Crystal & Symmetry & Case & Functional & Hole effective mass mh* harmonically averaged over directions [m_e] \\
\hline
AsGa2BN4 & Pm & on the lattice of InGa2BN4 & optB88-vdW & 0.892 \\